compound; symmetry; method; theoretical band gap E_g [eV]; experiment
LuFe4B; P6/mmm; r2SCAN; 0.0; -
LuB2C; P4/mbm; r2SCAN; 0.0; -
Be2(BO3)F·H2O; P1; DD-r2SCANH; 11.0; -
NaMn2AlO6; C2/m; HSE06; 4.1; -
alpha-cesium tin iodide; Pm-3m; HSE06; 0.8; -
silver iodate; R-3; r2SCAN; 2.3; AgIO3 (Pca21): band gap 3.4 eV (approximate value)
Li2MnO2; P-3m1; HSE06; 4.4; -
Li2CoFe3O8; P-1; r2SCAN+U; 0.2; -